DFT results

[r²SCAN] amorphous InGaZnO4 (cooled at 270 K/ps), H atom (of a hydroxyl; nearest O at 0.982 and 2.33 Å; its O has Ga at 1.93 Å (which has 4 O), Ga at 2.05 Å (5 O), In at 2.57 Å (5 O)) at interstitial H (charge +1; as a hydroxyl; nearest metals Ga at 2.3 Å, Ga at 2.5 Å, In at 3.2 Å, Ga at 3.4 Å and In at 3.5 Å) (remark: such values missed their lab check, which had only other elements; a learned potential made the glass; includes a lasting rearrangement of the glass): quadrupole coupling C_Q of ²H = 0.251 MHz, field-gradient asymmetry η = 0.07